DFT results

hexagonal GeSe was studied in r²SCAN+rVV10, where its one-dimensional rms displacement of Ge atoms at 298 K equals 0.134 Å and its one-dimensional rms displacement of Se atoms at 298 K equals 0.131 Å.

pyrite-type PdAs₂ was studied in r2SCAN meta-GGA, where its one-dimensional rms displacement of Pd atoms at 298 K equals 0.063 Å and its one-dimensional rms displacement of As atoms at 298 K equals 0.069 Å.

Ca₂TiO₄ in Pnma, no. 62 was studied in r2SCAN meta-GGA, where its one-dimensional rms displacement of Ca atoms at 298 K equals 0.084 Å, its one-dimensional rms displacement of Ti atoms at 298 K equals 0.072 Å and its one-dimensional rms displacement of O atoms at 298 K equals 0.088 Å.

alpha-SnO was studied in r²SCAN+rVV10, where its one-dimensional rms displacement of Sn atoms at 298 K equals 0.102 Å and its one-dimensional rms displacement of O atoms at 298 K equals 0.111 Å.

TmP₅ in P2₁/m, no. 11 was studied in r2SCAN meta-GGA, where its one-dimensional rms displacement of Tm atoms at 298 K equals 0.078 Å and its one-dimensional rms displacement of P atoms at 298 K equals 0.081 Å.

ZnBeS₂ in Pna2₁, no. 33 was studied in r2SCAN meta-GGA, where its one-dimensional rms displacement of Zn atoms at 298 K equals 0.092 Å, its one-dimensional rms displacement of Be atoms at 298 K equals 0.090 Å and its one-dimensional rms displacement of S atoms at 298 K equals 0.078 Å.

Within r²SCAN+rVV10, ZnIn₂Se₄ in P-42m, no. 111 is found to have a one-dimensional rms displacement of Zn atoms at 298 K of 0.125 Å, a one-dimensional rms displacement of In atoms at 298 K of 0.114 Å and a one-dimensional rms displacement of Se atoms at 298 K of 0.113 Å.

BaNiMo₂O₈ in R-3, no. 148 was studied in r²SCAN+U, where its one-dimensional rms displacement of Ba atoms at 298 K equals 0.124 Å, its one-dimensional rms displacement of Ni atoms at 298 K equals 0.088 Å, its one-dimensional rms displacement of Mo atoms at 298 K equals 0.087 Å and its one-dimensional rms displacement of O atoms at 298 K equals 0.114 Å.

Within r²SCAN+U, Mg30NiFeO32 in P4/mmm is found to have a one-dimensional rms displacement of Mg atoms at 298 K of 0.063 Å, a one-dimensional rms displacement of Ni atoms at 298 K of 0.058 Å, a one-dimensional rms displacement of Fe atoms at 298 K of 0.060 Å and a one-dimensional rms displacement of O atoms at 298 K of 0.063 Å.

Within r²SCAN+rVV10, CrSeS in P6₃mc, no. 186 is found to have a one-dimensional rms displacement of Cr atoms at 298 K of 0.084 Å, a one-dimensional rms displacement of Se atoms at 298 K of 0.090 Å and a one-dimensional rms displacement of S atoms at 298 K of 0.091 Å.

Aurivillius-phase SrBi₂Nb₂O₉ in Cmc2₁, no. 36 was studied in r2SCAN meta-GGA, where its one-dimensional rms displacement of Sr atoms at 298 K equals 0.081 Å, its one-dimensional rms displacement of Bi atoms at 298 K equals 0.096 Å, its one-dimensional rms displacement of Nb atoms at 298 K equals 0.064 Å and its one-dimensional rms displacement of O atoms at 298 K equals 0.095 Å.

Within r2SCAN meta-GGA, kyawthuite (BiSbO₄) is found to have a one-dimensional rms displacement of Bi atoms at 298 K of 0.078 Å, a one-dimensional rms displacement of Sb atoms at 298 K of 0.055 Å and a one-dimensional rms displacement of O atoms at 298 K of 0.083 Å.

Within r²SCAN+rVV10, RbHoS2 in R-3m is found to have a one-dimensional rms displacement of Rb atoms at 298 K of 0.120 Å, a one-dimensional rms displacement of Ho atoms at 298 K of 0.084 Å and a one-dimensional rms displacement of S atoms at 298 K of 0.090 Å.

Within r²SCAN+U, SrMgNi(PO4)2 in P-1 is found to have a one-dimensional rms displacement of Sr atoms at 298 K of 0.089 Å, a one-dimensional rms displacement of Mg atoms at 298 K of 0.096 Å, a one-dimensional rms displacement of Ni atoms at 298 K of 0.075 Å, a one-dimensional rms displacement of P atoms at 298 K of 0.071 Å and a one-dimensional rms displacement of O atoms at 298 K of 0.091 Å.

Within r2SCAN meta-GGA, alpha-Rh₂As is found to have a one-dimensional rms displacement of Rh atoms at 298 K of 0.064 Å and a one-dimensional rms displacement of As atoms at 298 K of 0.064 Å.

Within r²SCAN+rVV10, Ba2CaSe3 in P-3m1 is found to have a one-dimensional rms displacement of Ba atoms at 298 K of 0.098 Å, a one-dimensional rms displacement of Ca atoms at 298 K of 0.105 Å and a one-dimensional rms displacement of Se atoms at 298 K of 0.100 Å.

Within r2SCAN meta-GGA, CaUO₄ in R-3m, no. 166 is found to have a one-dimensional rms displacement of Ca atoms at 298 K of 0.076 Å, a one-dimensional rms displacement of U atoms at 298 K of 0.055 Å and a one-dimensional rms displacement of O atoms at 298 K of 0.078 Å.

Within r2SCAN meta-GGA, GaSbO4 in I41md is found to have a one-dimensional rms displacement of Ga atoms at 298 K of 0.060 Å, a one-dimensional rms displacement of Sb atoms at 298 K of 0.050 Å and a one-dimensional rms displacement of O atoms at 298 K of 0.069 Å.

Within r2SCAN meta-GGA, CdZnS2 in Pna21 is found to have a one-dimensional rms displacement of Cd atoms at 298 K of 0.121 Å, a one-dimensional rms displacement of Zn atoms at 298 K of 0.111 Å and a one-dimensional rms displacement of S atoms at 298 K of 0.103 Å.

Within r²SCAN+rVV10, vacancy-ordered double perovskite Rb₂PdCl₆ is found to have a one-dimensional rms displacement of Rb atoms at 298 K of 0.153 Å, a one-dimensional rms displacement of Pd atoms at 298 K of 0.111 Å and a one-dimensional rms displacement of Cl atoms at 298 K of 0.148 Å.

TlCl₂ in I4₁/a, no. 88 was studied in r²SCAN+rVV10, where its one-dimensional rms displacement of Tl atoms at 298 K equals 0.200 Å and its one-dimensional rms displacement of Cl atoms at 298 K equals 0.225 Å.

Within r2SCAN meta-GGA, SrZrTeO₆ in P-31c, no. 163 is found to have a one-dimensional rms displacement of Sr atoms at 298 K of 0.093 Å, a one-dimensional rms displacement of Zr atoms at 298 K of 0.085 Å, a one-dimensional rms displacement of Te atoms at 298 K of 0.070 Å and a one-dimensional rms displacement of O atoms at 298 K of 0.095 Å.

YBO3 in Cmcm was studied in r2SCAN meta-GGA, where its one-dimensional rms displacement of Y atoms at 298 K equals 0.060 Å, its one-dimensional rms displacement of B atoms at 298 K equals 0.062 Å and its one-dimensional rms displacement of O atoms at 298 K equals 0.070 Å.

Within r2SCAN meta-GGA, Cu2ZnSnSeS3 in P1 is found to have a one-dimensional rms displacement of Cu atoms at 298 K of 0.127 Å, a one-dimensional rms displacement of Zn atoms at 298 K of 0.111 Å, a one-dimensional rms displacement of Sn atoms at 298 K of 0.095 Å, a one-dimensional rms displacement of Se atoms at 298 K of 0.097 Å and a one-dimensional rms displacement of S atoms at 298 K of 0.098 Å.